Simulation summary

PBEsol+SOC run on barium aluminum tantalate in Fm-3m finished: calculated smallest direct gap = 3.480 eV